Simulation summary

Crystal; System; Theory; Remark; Adsorption energy (negative if bound) [eV]
Hf(OMe)4 adsorbed on amorphous SiO2 with 4.1 Si-CH3 per nm²; coverage 0.69 per nm², intact; r2SCAN+rVV10; "not checked against measurements; one small patch, and a learned potential made the glass; counts from the monomer, though the vapour can be largely dimers"; -1.03